First-principles data

| Formula | System | Theory | Remark | Energy separation E_C − E_T for the +2/0 transition between the lowest-energy sites of the two charge states [eV] |
|---|---|---|---|---|
| O-vacancy defect in amorphous InGaZnO4 | 168-atom cell, configuration 2 | HISS | a learned potential made the glass; not checked against measurements | -0.01 |